First-principles data

MoCl2 bound to the silicon-terminated (10-11) face of hexagonal-phase MoSi2 by rev-vdW-DF2 (remark: a bond is so stretched that an adsorbate may be little more than its pieces; some starts fell apart, so it may be short-lived) => shortest Mo-Si distance (adsorbate Mo, surface Si) 2.30 angstrom, shortest Mo_ads–Mo_surf distance 2.64 angstrom, shortest Cl-Si distance (adsorbate Cl, surface Si) 2.13 angstrom, d(Mo–Cl) in the adsorbate 2.29 angstrom